Computed values

Crystal	Symmetry	Functional	Remark	Result
TaFeLaBaO6	I-4, No. 82	SCAN+rVV10	-	density of states within about 0.2 eV of the Fermi level 0.364 states/eV per atom; spin polarisation near the Fermi level -100 %; largest spin moment on one atom 3.681 μB
TiSn2S4Se2	C2/m, No. 12	PET-OMAD-S (machine-learned potential)	doubtful: it includes the strain energy of another functional's geometry	energy of formation -0.64 eV per atom